Simulation summary

At the r2SCAN+U+rVV10 level, CsSrFe2Br8 [P-1] shows an electron mass (along a) of 4.0 m_e.

At the r2SCAN+U+rVV10 level, triclinic VAg₂KBr₆ [P1] shows an electron mass (at 10° from [110]) of 2.4 m_e, an electron mass (at 5° from [1−10]) of 4.2 m_e and an electron mass (at 11° from the normal to the ab plane) of 11 m_e.

At the r2SCAN+rVV10 level, monoclinic C₁₄H₁₀Cl₂N₂ [P2₁/c] shows an electron mass (at 30° from a) of 4.2 m_e, an electron mass (along b) of 5.1 m_e and an electron mass (at 15° from [101]) of 7.9 m_e.

According to r2SCAN+rVV10, C16H10Fe4O12S4 [P-1] has an electron mass (at 20° from the normal to the bc plane) of 13 m_e and an electron mass (at 12° from [01−1]) of 21 m_e.

According to r2SCAN, orthorhombic MgCaGeO₄ [Pnma] has an electron mass (along c) of 0.41 m_e, an electron mass (along b) of 0.46 m_e and an electron mass (along a) of 0.47 m_e.

According to r2SCAN+rVV10, orthorhombic NpLiRbTe₃ [Cmcm] has an electron mass (along a) of 2.0 m_e and an electron mass (along b) of 17 m_e.

At the r2SCAN+U level, orthorhombic Ti₃O₄ [Fmm2] shows an electron mass (along c) of 0.46 m_e, an electron mass (along a) of 0.79 m_e and an electron mass (along b) of 0.90 m_e.

According to r2SCAN, tetragonal KH₄Cl₅ [I4₁/a] has an electron mass (in the ab plane) of 0.50 m_e and an electron mass (along c) of 0.54 m_e.

At the r2SCAN+rVV10 level, monoclinic C₄H₈CuN₄O₈ [C2/c] shows an electron mass (at 2° from c) of 44 m_e.

At the r2SCAN+rVV10 level, tetragonal TlK₃Br₄ [I4/mmm] shows an electron mass (in the ab plane) of 0.36 m_e and an electron mass (along c) of 2.1 m_e.

At the r2SCAN level, orthorhombic Cu₂SrO₃ [Cmmm] shows an electron mass (along b) of 1.4 m_e, an electron mass (along a) of 1.9 m_e and an electron mass (along c) of 22 m_e.

According to r2SCAN+rVV10, tetragonal Mg₂TlRb₂Br₇ [I4/mmm] has an electron mass (in the ab plane) of 0.35 m_e and an electron mass (along c) of 1.5 m_e.

According to r2SCAN+U+rVV10, tetragonal Mn₃Tl₄Cl₁₀ [I4/mmm] has an electron mass (in the ab plane) of 0.43 m_e and an electron mass (along c) of 13 m_e.

At the r2SCAN level, monoclinic BiKO₂ [C2/c] shows an electron mass (at 7° from a) of 0.45 m_e, an electron mass (along b) of 0.51 m_e and an electron mass (at 7° from the normal to the ab plane) of 1.4 m_e.

According to r2SCAN, monoclinic YTbSm₂N₄ [P2/m] has an electron mass (along b) of 0.16 m_e, an electron mass (at 7° from [10−1]) of 0.17 m_e and an electron mass (at 7° from [101]) of 0.18 m_e.

According to r2SCAN+rVV10, orthorhombic CdCaRb₂Sb₂ [Ibam] has an electron mass (along a) of 0.33 m_e, an electron mass (along c) of 0.89 m_e and an electron mass (along b) of 18 m_e.